Computed values

cesium metaarsenite (CsAsO2) [Cc] was studied in HSE06, where its calculated band-gap energy equals 4.16 eV.

BaMgHg2 [P4/mmm] was studied in r2SCAN+rVV10, where its mean atomic volume equals 26.6 Å³ per atom.

MoZn9 [C2/m] was studied in a learned potential, at 300 K with vibrations, on a structure that the potential relaxed and DFT didn't, where its MLIP atomic volume at 300 K with phonon contributions equals 14.88 Å³ per atom.

vanadyl hydroxide (VO(OH)2) [C2/c] was studied in r2SCAN+rVV10, where its mean atomic volume equals 8.3 Å³ per atom.